{"formula": "HfSn2GeO8", "sg": "Pm", "case": "neutral O vacancy (site 2 of 8), 24-atom cell", "xc": "DFT (PBE)", "mean outward displacement of first-shell atoms from the defect site [Å]": -0.034, "max. displacement of host atoms [Å]": 0.322}
{"formula": "HfZrTiN3", "sg": "P3m1, #156", "case": "neutral V(N) defect (next to 3 Hf and 3 Zr), supercell of 24 atoms", "xc": "DFT (PBEsol)", "mean outward displacement of first-shell atoms from the defect site [Å]": 0.028, "max. displacement of host atoms [Å]": 0.029}
{"formula": "ordered GaP0.5As0.5", "sg": "Cm, #8", "case": "neutral V(As) defect (site 1 of 2), supercell of 32 atoms", "xc": "DFT (r2SCAN)", "mean outward displacement of first-shell atoms from the defect site [Å]": -0.187, "max. displacement of host atoms [Å]": 0.568}
{"formula": "InGaAlSb3", "sg": "Imm2, #44", "case": "neutral V(In) defect, supercell of 30 atoms", "xc": "DFT (PBEsol)", "mean outward displacement of first-shell atoms from the defect site [Å]": -0.456, "max. displacement of host atoms [Å]": 0.496}
{"formula": "Si3C", "sg": "P-4m2, #115", "case": "neutral V(Si) defect (next to 2 C), supercell of 32 atoms", "xc": "DFT (r2SCAN)", "remark": "doubtful: the result may have an error that comes from the set-up or the analysis", "mean outward displacement of first-shell atoms from the defect site [Å]": 0.341}
{"formula": "AgCu5Sn2", "sg": "Pmm2, #25", "case": "neutral V(Cu) defect (site 3 of 3), supercell of 32 atoms", "xc": "DFT (r2SCAN)", "mean outward displacement of first-shell atoms from the defect site [Å]": -0.014, "max. displacement of host atoms [Å]": 0.364}
{"formula": "B2NP", "sg": "P3m1, #156", "case": "neutral P(B) defect (3-fold site), supercell of 36 atoms", "xc": "DFT (PBE)", "mean outward displacement of first-shell atoms from the defect site [Å]": 0.363, "max. displacement of host atoms [Å]": 0.368}
{"formula": "NaCuAs", "sg": "P6_3/mmc, #194", "case": "neutral V(As) defect, supercell of 24 atoms", "xc": "DFT (r2SCAN)", "remark": "doubtful: the cell, or its vacuum, may be too small for this result", "mean outward displacement of first-shell atoms from the defect site [Å]": 0.801, "max. displacement of host atoms [Å]": 1.127}
{"formula": "Ni2In-type Zr2Al", "case": "neutral V(Al) defect, supercell of 36 atoms", "xc": "DFT (PBEsol)", "mean outward displacement of first-shell atoms from the defect site [Å]": -0.041, "max. displacement of host atoms [Å]": 0.353}
{"formula": "AgAl3", "sg": "Cmmm, #65", "case": "neutral Al(Ag) defect, supercell of 32 atoms", "xc": "DFT (PBEsol)", "mean outward displacement of first-shell atoms from the defect site [Å]": -0.003, "max. displacement of host atoms [Å]": 0.067}
{"formula": "ordered YSc0.5In0.5N2", "sg": "R3m, #160", "case": "neutral V(Y) defect (site 1 of 2), supercell of 32 atoms", "xc": "DFT (PBE)", "mean outward displacement of first-shell atoms from the defect site [Å]": 0.149, "max. displacement of host atoms [Å]": 0.173}
{"formula": "rock-salt hafnium nitride", "sg": "Fm-3m, #225", "case": "neutral V(N) defect, supercell of 32 atoms", "xc": "DFT (r2SCAN)", "mean outward displacement of first-shell atoms from the defect site [Å]": -0.040, "max. displacement of host atoms [Å]": 0.043}
{"formula": "ordered Ga0.5Al0.5P0.5Sb0.5", "sg": "P3m1, #156", "case": "neutral P(Ga) defect, supercell of 36 atoms", "xc": "DFT (PBEsol)", "mean outward displacement of first-shell atoms from the defect site [Å]": 0.020, "max. displacement of host atoms [Å]": 0.130}
{"formula": "TiTaAl6", "sg": "Cmmm", "case": "neutral Al vacancy (site 2 of 3), under +1.5% of biaxial strain in the (001) plane ({110} on the underlying tetragonal axes), 32-atom cell", "xc": "DFT (LDA)", "mean outward displacement of first-shell atoms from the defect site [Å]": -0.046, "max. displacement of host atoms [Å]": 0.170}
{"formula": "Mg2TiGeO6", "sg": "R3, #146", "case": "neutral Mg(Ge) defect, supercell of 40 atoms", "xc": "DFT (PBEsol)", "mean outward displacement of first-shell atoms from the defect site [Å]": 0.134, "max. displacement of host atoms [Å]": 0.167}
{"formula": "TaSiC2", "sg": "P6_3mc, #186", "case": "neutral V(C) defect (next to 1 Si and 3 Ta), supercell of 32 atoms", "xc": "DFT (PBEsol)", "mean outward displacement of first-shell atoms from the defect site [Å]": -0.137, "max. displacement of host atoms [Å]": 0.189}
{"formula": "Li6GeMoO8", "sg": "P2, #3", "case": "neutral V(Li) defect (site 5 of 6), supercell of 32 atoms", "xc": "DFT (PBE)", "mean outward displacement of first-shell atoms from the defect site [Å]": 0.045, "max. displacement of host atoms [Å]": 0.325}
{"formula": "TiMoSSe3", "sg": "P3m1, #156", "case": "neutral V(Ti) defect (next to 6 Se), supercell of 36 atoms", "xc": "PBE+D3(BJ)", "mean outward displacement of first-shell atoms from the defect site [Å]": -0.152, "max. displacement of host atoms [Å]": 0.203}
{"formula": "InCuGa2O4", "sg": "P-6m2, #187", "case": "neutral V(O) defect (next to 3 Ga and 1 In), supercell of 32 atoms", "xc": "DFT (PBEsol)", "mean outward displacement of first-shell atoms from the defect site [Å]": -0.106, "max. displacement of host atoms [Å]": 0.520}
{"formula": "YSc2InN4", "sg": "R-3m, #166", "case": "neutral In(Sc) defect, supercell of 32 atoms", "xc": "DFT (r2SCAN)", "mean outward displacement of first-shell atoms from the defect site [Å]": 0.046, "max. displacement of host atoms [Å]": 0.063}
{"formula": "ZrSe3", "sg": "P21/m", "case": "neutral Zr vacancy, 32-atom cell", "xc": "PBE+D3(BJ)", "mean outward displacement of first-shell atoms from the defect site [Å]": -0.015, "max. displacement of host atoms [Å]": 0.456}
{"formula": "HgFeAl4S8", "sg": "F-43m, #216", "case": "neutral V(S) defect (next to 3 Al and 1 Fe), supercell of 28 atoms", "xc": "DFT (PBEsol)", "mean outward displacement of first-shell atoms from the defect site [Å]": 0.340, "max. displacement of host atoms [Å]": 0.554}
{"formula": "Ge3Si3N8", "sg": "C2", "case": "neutral Si vacancy (site 1 of 2), 28-atom cell", "xc": "DFT (PBE)", "mean outward displacement of first-shell atoms from the defect site [Å]": 0.165, "max. displacement of host atoms [Å]": 0.218}
{"formula": "Ti3W3Al2C4", "sg": "P-3m1, #164", "case": "neutral V(W) defect (3-fold site), supercell of 48 atoms", "xc": "DFT (PBE)", "mean outward displacement of first-shell atoms from the defect site [Å]": -0.015, "max. displacement of host atoms [Å]": 0.089}
{"formula": "HfPdSi", "sg": "Pnma, #62", "case": "neutral V(Hf) defect, supercell of 24 atoms", "xc": "DFT (PBE)", "mean outward displacement of first-shell atoms from the defect site [Å]": -0.025, "max. displacement of host atoms [Å]": 0.094}
{"formula": "GeSi9", "sg": "P1", "case": "neutral Si vacancy (site 5 of 9), 30-atom cell", "xc": "DFT (PBEsol)", "mean outward displacement of first-shell atoms from the defect site [Å]": -0.286, "max. displacement of host atoms [Å]": 0.538}
{"formula": "NbSF2", "sg": "P4/mmm", "case": "neutral S vacancy, 32-atom cell", "xc": "DFT (PBE)", "mean outward displacement of first-shell atoms from the defect site [Å]": 0.176, "max. displacement of host atoms [Å]": 0.176}
{"formula": "ordered Si2.25Ge0.75N4", "sg": "P1, #1", "case": "neutral V(N) defect (site 7 of 16), supercell of 28 atoms", "xc": "DFT (LDA)", "mean outward displacement of first-shell atoms from the defect site [Å]": -0.090, "max. displacement of host atoms [Å]": 0.145}
{"formula": "Re7B3", "sg": "P63mc", "case": "neutral B vacancy, 40-atom cell", "xc": "DFT (PBEsol)", "mean outward displacement of first-shell atoms from the defect site [Å]": -0.042, "max. displacement of host atoms [Å]": 0.063}
{"formula": "HfZr3NbN5", "sg": "Cm", "case": "neutral Zr vacancy (site 3 of 3), 30-atom cell", "xc": "DFT (PBEsol)", "mean outward displacement of first-shell atoms from the defect site [Å]": 0.068, "max. displacement of host atoms [Å]": 0.132}
{"formula": "In2GaSb3", "sg": "P3m1, #156", "case": "neutral Ga(In) defect (site 1 of 2), supercell of 24 atoms", "xc": "DFT (PBE)", "mean outward displacement of first-shell atoms from the defect site [Å]": -0.119, "max. displacement of host atoms [Å]": 0.134}
{"formula": "Ga5Al3Se8", "sg": "P3m1", "case": "neutral Al vacancy (site 1 of 3), 48-atom cell", "xc": "PBE+D3(BJ)", "mean outward displacement of first-shell atoms from the defect site [Å]": -0.303, "max. displacement of host atoms [Å]": 1.328}